Calculated properties

formula	space group	method	quadrupole coupling size (Mn) [MHz]	highest NQR line (Mn) [MHz]
orthorhombic Cs<sub>2</sub>MnTe<sub>3</sub>	Cmcm	r²SCAN+rVV10	35.5	10.0